First-principles data

| formula | symmetry | functional | result |
|---|---|---|---|
| TiCd | P4/nmm | DFT (r2SCAN) | mean Bader charge (Ti) 0.43 e; mean Bader charge (Cd) -0.40 e |
| IrPdCuSn | F-43m | DFT (r2SCAN) | mean Bader charge (Ir) -0.88 e; mean Bader charge (Pd) -0.35 e; mean Bader charge (Cu) 0.28 e; mean Bader charge (Sn) 0.94 e |
| ordered Ta₀.₅Nb₀.₅Au | Pmma | DFT (r2SCAN) | mean Bader charge (Ta) 0.48 e; mean Bader charge (Nb) 0.59 e; mean Bader charge (Au) -0.53 e |
| SrCa₃Co | P2₁/m | DFT (r2SCAN) | mean Bader charge (Sr) 0.43 e; mean Bader charge (Co) -1.82 e |
| TiRhPdCu | Pmmm | DFT (r2SCAN) | mean Bader charge (Ti) 1.54 e; mean Bader charge (Rh) -0.78 e; mean Bader charge (Pd) -0.71 e; mean Bader charge (Cu) -0.05 e |
| Mg₃Rh₂Sn₂ | R3̄m | DFT (r2SCAN) | mean Bader charge (Mg) 1.56 e; mean Bader charge (Rh) -2.00 e; mean Bader charge (Sn) -0.34 e |
| Sc₃Co₂Sn₄ | C2/m | DFT (r2SCAN) | mean Bader charge (Sc) 1.48 e; mean Bader charge (Co) -0.55 e; mean Bader charge (Sn) -0.83 e |
| Y₂Pd₃GaSi₄ | P4̄m2 | DFT (r2SCAN) | mean Bader charge (Y) 1.75 e; mean Bader charge (Pd) -1.24 e; mean Bader charge (Ga) 0.12 e; mean Bader charge (Si) 0.03 e |
| C3H9F6N3O2V2 | P2221 | r2SCAN+U+rVV10 | mean Bader charge (V) 2.22 e; mean Bader charge (C) 0.64 e; mean Bader charge (O) -0.84 e; mean Bader charge (N) -1.29 e; mean Bader charge (H) 0.41 e; mean Bader charge (F) -0.75 e |
| PdCr₂Se₄ | Fd3̄m | DFT (r2SCAN) | mean Bader charge (Pd) 0.20 e; mean Bader charge (Cr) 1.22 e; mean Bader charge (Se) -0.66 e |
| BaCuPaSe₄ | P2₁/m | r2SCAN+rVV10 | mean Bader charge (Ba) 1.47 e; mean Bader charge (Cu) 0.34 e; mean Bader charge (Pa) 2.14 e; mean Bader charge (Se) -0.99 e |
| Ta2Si | I4/mcm | DFT (r2SCAN) | mean Bader charge (Ta) 0.69 e; mean Bader charge (Si) -1.37 e |
| RuPd12Pt3 | P4/mmm | DFT (r2SCAN) | mean Bader charge (Ru) 0.44 e; mean Bader charge (Pd) 0.02 e; mean Bader charge (Pt) -0.24 e |
| C2H9N9O | P-1 | r2SCAN+rVV10 | mean Bader charge (C) 1.83 e; mean Bader charge (H) 0.47 e; mean Bader charge (O) -1.30 e; mean Bader charge (N) -0.73 e |
| NbVF₆ | P1̄ | r2SCAN+U | mean Bader charge (Nb) 2.70 e; mean Bader charge (V) 1.73 e; mean Bader charge (F) -0.74 e |
| Co3Ni2Ir3 | C2/m | DFT (r2SCAN) | mean Bader charge (Co) 0.42 e; mean Bader charge (Ni) 0.12 e; mean Bader charge (Ir) -0.50 e |
| K₅AgI₆ | C2/m | r2SCAN+rVV10 | mean Bader charge (K) 0.82 e; mean Bader charge (Ag) 0.45 e; mean Bader charge (I) -0.76 e |
| Hf₂CrB₆ | P6/mmm | DFT (r2SCAN) | mean Bader charge (Hf) 1.70 e; mean Bader charge (Cr) 1.08 e; mean Bader charge (B) -0.75 e |
| Li2VO(SO4)2 | I4cm | r2SCAN+U | mean Bader charge (Li) 0.91 e; mean Bader charge (V) 2.14 e; mean Bader charge (S) 4.10 e; mean Bader charge (O) -1.35 e |
| CsLiBi₂Se₄ | Cmcm | r2SCAN+rVV10 | mean Bader charge (Cs) 0.78 e; mean Bader charge (Li) 0.87 e; mean Bader charge (Bi) 1.18 e; mean Bader charge (Se) -1.00 e |
| NH₄NaLi₂(SO₄)₂ | C2 | DFT (r2SCAN) | mean Bader charge (Na) 0.91 e; mean Bader charge (Li) 0.91 e; mean Bader charge (N) -1.17 e; mean Bader charge (H) 0.51 e; mean Bader charge (S) 4.09 e; mean Bader charge (O) -1.47 e |
| BaY₂Mo₄O₁₆ | C2/c | DFT (r2SCAN) | mean Bader charge (Ba) 1.73 e; mean Bader charge (Y) 2.33 e; mean Bader charge (Mo) 2.75 e; mean Bader charge (O) -1.09 e |
| SrIrPdAl₂ | P4/nmm | DFT (r2SCAN) | mean Bader charge (Sr) 1.39 e; mean Bader charge (Ir) -3.20 e; mean Bader charge (Pd) -1.61 e; mean Bader charge (Al) 1.71 e |
| SrY₂Se₃ | P3̄m1 | r2SCAN+rVV10 | mean Bader charge (Sr) 1.43 e; mean Bader charge (Y) 1.70 e; mean Bader charge (Se) -1.61 e |